First-principles data

| crystal | theory | remark | standard reduction potential vs SHE [V] |
|---|---|---|---|
| reduction [MoOF(OH)3(H2O)]⁻ + e⁻ → [MoF(OH)5]²⁻ in water | ωB97M-V/SMD//B3LYP-D4 with no outer waters and a literature proton hydration energy | this method missed its lab check; the method's mean absolute error on like measurements is 0.49 V | -1.13 |
| aqueous half-reaction [Ti(NH3)(H2O)6]⁴⁺ + e⁻ ⇌ [Ti(NH3)(H2O)5]³⁺ + H2O | LC-ωPBE-D3(BJ)/SMD//B3LYP-D4 with no outer waters and a literature proton hydration energy | the same calculation in ωB97M-V/SMD missed its lab check; the method's mean absolute error on like measurements is 0.44 V | 2.47 |